Computed values

With r2SCAN shifted to the HSE06 gap, we obtain for AgCu6VMo5O24 [#1] a theoretical onset energy in excess of the band gap Eg of 0.03 eV, a direct absorption onset at α = 10 μm⁻¹ of 2.45 eV, a direct absorption coefficient at 589 nm of 0.00 per μm and a limiting efficiency of a 0.5-micrometre-thick solar cell based on the direct absorption spectrum of 12.4 %. Calculations on LiFePuO6 [#102] with r2SCAN shifted to the HSE06 gap yield a theoretical onset energy in excess of the band gap Eg of 0.03 eV, a direct absorption onset at α = 10 μm⁻¹ of 2.53 eV, a direct absorption coefficient at 589 nm of 0.00 per μm and a limiting efficiency of a 0.5-micrometre-thick solar cell based on the direct absorption spectrum of 12.5 %. Calculations on Rb2PuBr4F2 [#12] with r2SCAN+rVV10 shifted to the HSE06 gap yield a theoretical onset energy in excess of the band gap Eg of 0.37 eV, a direct absorption onset at α = 10 μm⁻¹ of 4.65 eV, a direct absorption coefficient at 589 nm of 0.00 per μm and a limiting efficiency of a 0.5-micrometre-thick solar cell based on the direct absorption spectrum of 9.1 %. Calculations on Zn2PAt [I-42d] with r2SCAN+rVV10 shifted to the HSE06 gap yield a theoretical onset energy in excess of the band gap Eg of 0.05 eV, a direct absorption onset at α = 10 μm⁻¹ of 3.39 eV, a direct absorption coefficient at 589 nm of 0.00 per μm and a limiting efficiency of a 0.5-micrometre-thick solar cell based on the direct absorption spectrum of 16.7 %. Calculations on Ge2WF8 [#2] with r2SCAN+U+rVV10 shifted to the HSE06 gap yield a theoretical onset energy in excess of the band gap Eg of 1.03 eV, a direct absorption onset at α = 10 μm⁻¹ of 5.35 eV, a direct absorption coefficient at 589 nm of 0.00 per μm and a limiting efficiency of a 0.5-micrometre-thick solar cell based on the direct absorption spectrum of 1.4 %. Calculations on ZrCuSiAs-type LaMnAsO with r2SCAN shifted to the HSE06 gap yield a theoretical onset energy in excess of the band gap Eg of 0.03 eV, a direct absorption onset at α = 10 μm⁻¹ of 2.53 eV, a direct absorption coefficient at 589 nm of 6.1 per μm and a limiting efficiency of a 0.5-micrometre-thick solar cell based on the direct absorption spectrum of 27.1 %. With r2SCAN+rVV10 shifted to the HSE06 gap, we obtain for C10H8Cu2N8 [#14] a theoretical onset energy in excess of the band gap Eg of 0.15 eV, a direct absorption onset at α = 10 μm⁻¹ of 2.67 eV, a direct absorption coefficient at 589 nm of 7.2 per μm and a limiting efficiency of a 0.5-micrometre-thick solar cell based on the direct absorption spectrum of 21.6 %. Calculations on CsY2InS4 [#187] with r2SCAN+rVV10 shifted to the HSE06 gap yield a theoretical onset energy in excess of the band gap Eg of 0.67 eV, a direct absorption onset at α = 10 μm⁻¹ of 3.24 eV, a direct absorption coefficient at 589 nm of 0.00 per μm and a limiting efficiency of a 0.5-micrometre-thick solar cell based on the direct absorption spectrum of 4.3 %. Calculations on C10H12N2O2 [#2] with r2SCAN+rVV10 shifted to the HSE06 gap yield a theoretical onset energy in excess of the band gap Eg of 0.01 eV, a direct absorption onset at α = 10 μm⁻¹ of 3.60 eV, a direct absorption coefficient at 589 nm of 0.00 per μm and a limiting efficiency of a 0.5-micrometre-thick solar cell based on the direct absorption spectrum of 1.0 %. Calculations on CsNdTe2 [#166] with r2SCAN+rVV10 shifted to the HSE06 gap (remark: 4f levels left out) yield a theoretical onset energy in excess of the band gap Eg of 0.75 eV, a direct absorption onset at α = 10 μm⁻¹ of 2.73 eV, a direct absorption coefficient at 589 nm of 0.00 per μm and a limiting efficiency of a 0.5-micrometre-thick solar cell based on the direct absorption spectrum of 6.7 %. Calculations on UTe2Cl2 [C2/m] with r2SCAN+rVV10 shifted to the HSE06 gap yield a theoretical onset energy in excess of the band gap Eg of 0.30 eV, a direct absorption onset at α = 10 μm⁻¹ of 1.18 eV, a direct absorption coefficient at 589 nm of 22 per μm and a limiting efficiency of a 0.5-micrometre-thick solar cell based on the direct absorption spectrum of 13.4 %. Calculations on Tb3CuSnS7 [P63] with r2SCAN shifted to the HSE06 gap (remark: 4f levels left out) yield a theoretical onset energy in excess of the band gap Eg of 0.22 eV, a direct absorption onset at α = 10 μm⁻¹ of 3.20 eV, a direct absorption coefficient at 589 nm of 0.00 per μm and a limiting efficiency of a 0.5-micrometre-thick solar cell based on the direct absorption spectrum of 7.2 %. Calculations on Pb2RhF8 [#2] with r2SCAN shifted to the HSE06 gap yield a theoretical onset energy in excess of the band gap Eg of 0.13 eV, a direct absorption onset at α = 10 μm⁻¹ of 4.36 eV, a direct absorption coefficient at 589 nm of 2.4 per μm and a limiting efficiency of a 0.5-micrometre-thick solar cell based on the direct absorption spectrum of 15.8 %. Calculations on Ba3Sb4 [#43] with r2SCAN+rVV10 shifted to the HSE06 gap yield a theoretical onset energy in excess of the band gap Eg of 0.29 eV, a direct absorption onset at α = 10 μm⁻¹ of 1.41 eV, a direct absorption coefficient at 589 nm of 35 per μm and a limiting efficiency of a 0.5-micrometre-thick solar cell based on the direct absorption spectrum of 22.0 %. Calculations on LiInZrBr6 [P-31c] with r2SCAN+rVV10 shifted to the HSE06 gap yield a theoretical onset energy in excess of the band gap Eg of 0.36 eV, a direct absorption onset at α = 10 μm⁻¹ of 2.61 eV, a direct absorption coefficient at 589 nm of 0.00 per μm and a limiting efficiency of a 0.5-micrometre-thick solar cell based on the direct absorption spectrum of 11.3 %. Calculations on BaN [#12] with r2SCAN+rVV10 shifted to the HSE06 gap yield a theoretical onset energy in excess of the band gap Eg of 0.06 eV, a direct absorption onset at α = 10 μm⁻¹ of 1.58 eV, a direct absorption coefficient at 589 nm of 18 per μm and a limiting efficiency of a 0.5-micrometre-thick solar cell based on the direct absorption spectrum of 31.1 %. With r2SCAN+rVV10 shifted to the HSE06 gap, we obtain for NaBiSe2 [#166] a theoretical onset energy in excess of the band gap Eg of 0.45 eV, a direct absorption onset at α = 10 μm⁻¹ of 2.42 eV, a direct absorption coefficient at 589 nm of 0.87 per μm and a limiting efficiency of a 0.5-micrometre-thick solar cell based on the direct absorption spectrum of 17.5 %. Calculations on lanthanum(III) selenide [#11] with r2SCAN+rVV10 shifted to the HSE06 gap yield a theoretical onset energy in excess of the band gap Eg of 0.57 eV, a direct absorption onset at α = 10 μm⁻¹ of 2.95 eV, a direct absorption coefficient at 589 nm of 1.2 per μm and a limiting efficiency of a 0.5-micrometre-thick solar cell based on the direct absorption spectrum of 15.2 %. Calculations on Cs3VCl7 [P4/mbm] with r2SCAN+U+rVV10 shifted to the HSE06 gap yield a theoretical onset energy in excess of the band gap Eg of 0.23 eV, a direct absorption onset at α = 10 μm⁻¹ of 2.80 eV, a direct absorption coefficient at 589 nm of 0.14 per μm and a limiting efficiency of a 0.5-micrometre-thick solar cell based on the direct absorption spectrum of 14.5 %. Calculations on BaAg2SiSe4 [#121] with r2SCAN+rVV10 shifted to the HSE06 gap yield a theoretical onset energy in excess of the band gap Eg of 1.32 eV, a direct absorption onset at α = 10 μm⁻¹ of 3.10 eV, a direct absorption coefficient at 589 nm of 0.023 per μm and a limiting efficiency of a 0.5-micrometre-thick solar cell based on the direct absorption spectrum of 5.1 %. With r2SCAN shifted to the HSE06 gap, we obtain for CsCO2N4 [#2] a theoretical onset energy in excess of the band gap Eg of 0.02 eV, a direct absorption onset at α = 10 μm⁻¹ of 3.33 eV, a direct absorption coefficient at 589 nm of 0.00 per μm and a limiting efficiency of a 0.5-micrometre-thick solar cell based on the direct absorption spectrum of 7.9 %. Calculations on Cs2Li2PuO6 [#166] with r2SCAN shifted to the HSE06 gap yield a theoretical onset energy in excess of the band gap Eg of 1.13 eV, a direct absorption onset at α = 10 μm⁻¹ of 3.70 eV, a direct absorption coefficient at 589 nm of 0.00 per μm and a limiting efficiency of a 0.5-micrometre-thick solar cell based on the direct absorption spectrum of 3.0 %. Calculations on Pb2RuF8 [#12] with r2SCAN shifted to the HSE06 gap yield a theoretical onset energy in excess of the band gap Eg of 1.38 eV, a direct absorption onset at α = 10 μm⁻¹ of 5.88 eV, a direct absorption coefficient at 589 nm of 0.00 per μm and a limiting efficiency of a 0.5-micrometre-thick solar cell based on the direct absorption spectrum of 1.9 %. With r2SCAN+U shifted to the HSE06 gap, we obtain for Ba3FeTa2O9 [C2/m] a theoretical onset energy in excess of the band gap Eg of 0.47 eV, a direct absorption onset at α = 10 μm⁻¹ of 5.04 eV, a direct absorption coefficient at 589 nm of 0.00 per μm and a limiting efficiency of a 0.5-micrometre-thick solar cell based on the direct absorption spectrum of 5.2 %. Calculations on Na2CdRhF8 [#65] with r2SCAN shifted to the HSE06 gap yield a theoretical onset energy in excess of the band gap Eg of 0.37 eV, a direct absorption onset at α = 10 μm⁻¹ of 4.94 eV, a direct absorption coefficient at 589 nm of 0.00 per μm and a limiting efficiency of a 0.5-micrometre-thick solar cell based on the direct absorption spectrum of 5.7 %. With r2SCAN+U shifted to the HSE06 gap, we obtain for K3UI2Br6 [#12] a theoretical onset energy in excess of the band gap Eg of 0.02 eV, a direct absorption onset at α = 10 μm⁻¹ of 1.58 eV, a direct absorption coefficient at 589 nm of 13 per μm and a limiting efficiency of a 0.5-micrometre-thick solar cell based on the direct absorption spectrum of 27.4 %. With r2SCAN+rVV10 shifted to the HSE06 gap, we obtain for KSrP [#62] a theoretical onset energy in excess of the band gap Eg of 0.25 eV, a direct absorption onset at α = 10 μm⁻¹ of 3.05 eV, a direct absorption coefficient at 589 nm of 0.00 per μm and a limiting efficiency of a 0.5-micrometre-thick solar cell based on the direct absorption spectrum of 10.5 %. Calculations on stannite copper cobalt tin sulfide with r2SCAN shifted to the HSE06 gap yield a theoretical onset energy in excess of the band gap Eg of 0.05 eV, a direct absorption onset at α = 10 μm⁻¹ of 1.85 eV, a direct absorption coefficient at 589 nm of 23 per μm and a limiting efficiency of a 0.5-micrometre-thick solar cell based on the direct absorption spectrum of 29.4 %. Calculations on TlAgReCl6 [P-31c] with r2SCAN+rVV10 shifted to the HSE06 gap yield a theoretical onset energy in excess of the band gap Eg of 0.13 eV, a direct absorption onset at α = 10 μm⁻¹ of 2.87 eV, a direct absorption coefficient at 589 nm of 0.00 per μm and a limiting efficiency of a 0.5-micrometre-thick solar cell based on the direct absorption spectrum of 8.0 %. Calculations on Cu2InGaS4 [I-42m] with r2SCAN shifted to the HSE06 gap yield a theoretical onset energy in excess of the band gap Eg of 0.03 eV, a direct absorption onset at α = 10 μm⁻¹ of 2.75 eV, a direct absorption coefficient at 589 nm of 5.4 per μm and a limiting efficiency of a 0.5-micrometre-thick solar cell based on the direct absorption spectrum of 31.1 %. With r2SCAN+U+rVV10 shifted to the HSE06 gap, we obtain for LiSrMnCl6 [#5] a theoretical onset energy in excess of the band gap Eg of 0.12 eV, a direct absorption onset at α = 10 μm⁻¹ of 2.61 eV, a direct absorption coefficient at 589 nm of 3.0 per μm and a limiting efficiency of a 0.5-micrometre-thick solar cell based on the direct absorption spectrum of 19.1 %. Calculations on BaCuAsSe3 [P21/m] with r2SCAN+rVV10 shifted to the HSE06 gap yield a theoretical onset energy in excess of the band gap Eg of 0.94 eV, a direct absorption onset at α = 10 μm⁻¹ of 2.39 eV, a direct absorption coefficient at 589 nm of 6.1 per μm and a limiting efficiency of a 0.5-micrometre-thick solar cell based on the direct absorption spectrum of 13.8 %.